Bi(0001) on top of Li2O(111) (antifluorite type)
functional: r²SCAN+rVV10 with HSE06 band edges
n-type Schottky barrier height: 5.18 eV

Y2C3(110) [I-43d]/SrBiO3(010) [P2_1/c] interface
functional: r²SCAN+rVV10
shortest interfacial contact distance: 2.07 Å
interfacial dipole energy: -0.75 eV